First-principles data

crystal	system	method	remark	zero-point energy correction to the reaction energy from separated reactants to separated products [eV]
Si(110), with one H on each top Si atom	etch step (*Si)SiF3 + HF(g) → *SiH + SiF4(g) (HF breaking the last Si-Si back bond; once the site has reacted with 2 HF), 1.25 nm² cell	r²SCAN+rVV10	may include the relief of strain in an etched pit	0.02